Calculated properties

When Al2GaN2Sb in I-4m2 is calculated with revTPSS, the electronic density of states near the Fermi level (within about 0.2 eV) is 0.460 states/eV per atom. When ordered Ga0.5Al0.5Sb in R3m is calculated with B3PW91, the calculated smallest direct gap is 1.234 eV. When Al2Co3Ge2 in Immm (-0.5% (100) biaxial strain) is calculated with PBEsol, the electronic density of states near the Fermi level (within about 0.2 eV) is 0.480 states/eV per atom, the energy relative to the unstrained structure is 0.633 meV/atom and the average in-plane normal stress (+ tensile, − compressive) is -1.481 GPa. We ran HSE06 on CaO (quicklime) (sheared by +4.5% between the [110] and [001] axes) and found that its calculated Eg is 5.17 eV. When unstrained CaO (NaCl type, Fm-3m) is measured, the band gap is 7.0 eV (approximate value). When HfMgO6ScY in R3 is calculated with RPA@r2SCAN, the formation energy is -3.63 eV/atom. When NSc2 in P6_3mc is calculated with PBEsol, the cell volume per atom is 15.7 A^3/atom. When CsRbThGeS4 in P2/m is calculated with PBEsol, the lowest zone-centre optic mode frequency (negative when imaginary) is -80.48 cm⁻¹, the average high-frequency dielectric constant is 6.199 and the zero-frequency electronic refractive index (directional average) is 2.490. When alpha-tin in Fd-3m is calculated with PET-OMAD-S (machine-learned potential), the Poisson's ratio (Voigt–Reuss–Hill average) is 0.308, the polycrystalline P-wave velocity is 3.424 km s⁻¹, the shear sound speed (polycrystalline) is 1.804 km s⁻¹ and the Debye characteristic temperature from elastic data is 184.0 K. In the lab, it shows a Debye temperature of 210 K (gray, calorimetric, low-temperature limit). In the lab, Sn (I41/amd) shows a longitudinal speed of sound of 3.43 km/s and a transverse speed of sound of 1.67 km/s (298 K). In the lab, Sn (tetragonal, I41/amd) shows a Poisson's ratio of 0.33 (298 K). We ran r²SCAN on InPd in P2_13 and found that its electronic density of states near the Fermi level (within about 0.2 eV) is 0.273 states/eV per atom. When MnFeZn4 in P4/mmm is calculated with PET-OMat-S (machine-learned potential), the cell volume per atom is 13.6 A^3/atom. We ran LDA (VWN) on GaNiPt2 in P4/mmm (sheared by +4.5% between the [001] and [100] axes) and found that its calculated Eg is 0.00 eV. When GeHfO8Zr2 in I-42m is calculated with r2SCAN+D3(BJ), the highest phonon frequency at q = 0 for the cell used in the calculation is 771.6 cm⁻¹ and the energy relative to the composition-weighted average of Zr3GeO8 and Hf3GeO8 in their I-42m forms is -0.998 meV/atom.